Q: What does DFT-r2SCAN give for neutral H in an interstitial position (H_i) in GaP (space group R-3m) (28-atom simulation cell)?
A: The largest shift of a host atom is 0.598 Å.

Q: What does DFT-r2SCAN give for neutral B in an interstitial position (B_i) in InZr2C (space group R-3m) (52-atom simulation cell)?
A: The largest shift of a host atom is 0.183 Å.

Task: estimate the DFT-r2SCAN result for a neutral O interstitial in CsRu2As2 (space group I4/mmm) (25-atom cell).
Answer: largest shift of a host atom 0.166 Å

Task: estimate the DFT-r2SCAN result for a neutral Sc antisite on the Al site (Sc_Al) in Al2RuSc3 (space group P4/mmm) (24-atom simulation cell).
Answer: largest shift of a host atom 0.107 Å

Q: What does DFT-r2SCAN give for a neutral vacant Zr site (Vac_Zr) (3-fold site) in Zr4C3P (space group R-3m) (32-atom simulation cell)?
A: The largest shift of a host atom is 0.135 Å.

Q: What does rVV10 give for a neutral vanadium interstitial in V2Mo2Se7Te (space group Cm) (24-atom simulation cell) (remark: doubtful: the cells may differ in a second way, such as a distortion that only some of them made, so their differences needn't come from the stated change)?
A: The largest shift of a host atom is 1.022 Å.

Q: What does DFT-r2SCAN give for a neutral H interstitial in CdZn7S7Se (space group Pm) (32-atom cell)?
A: The largest shift of a host atom is 0.219 Å.

Q: What does DFT-r2SCAN give for a neutral Co vacancy (next to 9 Co and 5 Fe) in FeCo3 (space group P4/nmm) (32-atom cell)?
A: The largest shift of a host atom is 0.057 Å.